hexagonal La$_2$O$_3$ (No. 164), point defect C$_{O}$, charge 0, spin 1, on the O site with 6 La at a mean 2.73 Å, about C2h symmetry, nucleus: La with 7 O at 2.36 to 2.74 Å, 5.14 Å from the atom with the most spin, mean of 4 alike
functional: PBEsol on HSE06 geometries
remark: the isotropic part lacks core polarization
A$_{iso}$(¹³⁹La): 3.38 MHz
lanthanum-139 axial hyperfine parameter b (with A∥ = a + 2b): 0.47 MHz